Computed values

Task: estimate the SevenNet-0 (machine-learned potential) result for Ta3Pd2 (I4/mmm).
Answer: polycrystalline shear modulus in the Voigt-Reuss-Hill approximation 23.27 GPa, Young's modulus (Voigt–Reuss–Hill average) 67.31 GPa, C$_{11}$ 211.7 GPa, C$_{12}$ 202.0 GPa, C$_{13}$ 200.2 GPa and C$_{33}$ 274.9 GPa

Q: What does HSE06 give for CsAuMnTe2 (Cmme) (remark: not the ground state)?
A: The lowest optical-branch frequency at the BZ center (negative for an imaginary mode) is 14.39 cm^-1.

Task: estimate the LDA result for tetragonal InB$_4$N$_5$ (I$\bar{4}$m2) (remark: doubtful).
Answer: average electron effective mass 6.06 mₑ

Q: What does optB88-vdW give for Mg4TaNbN6 (Cm) (+0.8% biaxial strain in the (100) plane)?
A: The calculated VBM–CBM gap is 2.8 eV.